Computed values

According to r2SCAN+rVV10, a short-circuited ZrB2(0001)/Al0.75Y0.25N(0001)/ZrB2(0001) capacitor with a wurtzite film and B-terminated electrodes (8 cation planes thick, ordered alloy with zigzag chains of the rarer cation, AlB2-type ZrB2 strained to fit the film, abrupt single-domain model) (remark: not checked against measurements) has a mean cation–anion relative polar displacement along the plane normal in the bulk of 0.57 Å. At the r2SCAN+rVV10 level, an MFM capacitor at 0 V (ferroelectric: Pca21 Hf0.5Zr0.5O2 (111), both electrodes: Pt (111)) (6 cation planes thick, ordered alloy, fcc Pt strained to fit the film, abrupt single-domain model, polarization counted from cubic fluorite, with Nb in place of all the outermost cations and 1/2 O added for each outermost cation at its top interface, polarized away from the top interface) (remark: not checked against measurements) shows a mean cation–anion relative polar displacement along the plane normal in the bulk of 0.17 Å. At the r2SCAN+rVV10 level, the Mo(110)/wz-Al0.67Sc0.33N(0001)/Mo(110) heterostructure under short-circuit conditions (8 cation planes thick, ordered alloy with zigzag chains of the rarer cation, bcc Mo strained to fit the film, single domain, with Si in place of all the outermost cations at its top interface, polarized away from the top interface) (remark: not checked against measurements) shows a mean cation–anion relative polar displacement along the plane normal in the bulk of 0.50 Å.